Computed values

Crystal  Space group  System  Method  Result
Zr4VCN4  P1  neutral N vacancy (Vac_N) (site 4 of 4), 30-atom simulation cell  PBEsol  D(E) averaged from about 0.4 eV below to about 0.4 eV above E_F 0.409 states/eV per atom
Fe4RhPt  F-43m  neutral Rh vacancy (V_Rh), 24-atom simulation cell  vdW-DF-cx  D(E) averaged from about 0.4 eV below to about 0.4 eV above E_F 1.080 states/eV per atom; spin polarisation of the electronic states near the Fermi level 9.62 %; total magnetic moment per cell 41.93 Bohr magnetons; largest single-site spin moment (m_max) 2.371 Bohr magnetons
Ca3Ga4Al2  C2/m  neutral C interstitial, 27-atom cell  HSE06  D(E) averaged from about 0.4 eV below to about 0.4 eV above E_F 0.296 states/eV per atom
CaMgPd2Si2  P-3m1  Au substitutional on Pd (Au_Pd), 1 out of 18  r2SCAN+D3(BJ)+SOC  D(E) averaged from about 0.4 eV below to about 0.4 eV above E_F 0.386 states/eV per atom
Hf2ZrN2  R3m  H substitutional on N (H_N) (next to 3 Hf and 3 Zr), 1 out of 14  v2-sregTM  D(E) averaged from about 0.4 eV below to about 0.4 eV above E_F 0.433 states/eV per atom
ordered HfAs0.5P0.5  P63/mmc  neutral antisite As on the P sublattice (As_P), 32-atom simulation cell  HISS  D(E) averaged from about 0.4 eV below to about 0.4 eV above E_F 0.196 states/eV per atom
TiWCoPt  Pmmm  Ta substituting for Ti, 1 in 8  PBEsol  D(E) averaged from about 0.4 eV below to about 0.4 eV above E_F 0.851 states/eV per atom
Hf2ZrCN2  C2/m  H substituting for N, 1 in 10  HSE12s  D(E) averaged from about 0.4 eV below to about 0.4 eV above E_F 0.235 states/eV per atom